DFT results

Li at an interstitial site neighboring Au on a lattice site in diamond cubic silicon in Fd-3m, No. 227 (charge -1, spin 1/2, about C1 symmetry, nucleus: Si with 4 Si at 2.36 to 2.37 Å, 3.86 Å from the atom with the most spin) was studied in HSE06, where its local spin population from Voronoi analysis equals 0.030 electrons, its N_s↑ − N_s↓ in the atom's PAW sphere equals 0.003 electrons, its spin-up minus spin-down p occupation in the atom's PAW sphere equals 0.012 electrons and its d-orbital spin population in the atom's PAW sphere equals 0.001 electrons.

Sn on Hf's site next to interstitial O in monoclinic HfO2 in P21/c (charge -1, spin 1/2, about C1 symmetry, nucleus: Hf with 8 O at 2.05 to 2.33 Å, 2.18 Å from the atom with the most spin) was studied in r²SCAN on HSE06 geometries (remark: this charge is never the stable one), where its local spin population from Voronoi analysis equals -0.011 electrons.